Computed values

## CdCu₂S₄Si [P1̄, #2], (001) surface
r2SCAN+rVV10 results
VBM depth below vacuum: 5.42 eV

## Ti3Au3C2 [R-3m]
DFT (r2SCAN) results
shear modulus: 72 GPa
E-modulus: 188 GPa